CON₆ [Pnma] | r2SCAN+rVV10 | K_0 12 GPa
ZnAl2S4 [I-4] | r2SCAN+rVV10 | K_0 54 GPa
NaLaPb₂ [P4/mmm] | DFT-r2SCAN | K_0 42 GPa
Ti5S8 [C2/m] | DFT-r2SCAN | K_0 73 GPa
GaGeO₃ [R3̄] | DFT-r2SCAN | K_0 174 GPa
SrCo₂As₂ [I4/mmm] | DFT-r2SCAN | K_0 75 GPa
Pt9Ag17Al [R3m] | DFT-r2SCAN | K_0 148 GPa
Pb [Fm3̄m] | DFT-PBEsol | K_0 47 GPa; vs experimental value: bulk modulus = 45.8 GPa (293 K, typical value)
Hf5BN4 [Cmcm] | DFT-r2SCAN | K_0 263 GPa
La₃IrPt [R3] | DFT-r2SCAN | K_0 63 GPa
PdW7Se16 [P1] | r2SCAN+rVV10 | K_0 47 GPa
perovskite ScCrO₃ | r2SCAN+U+rVV10 | K_0 222 GPa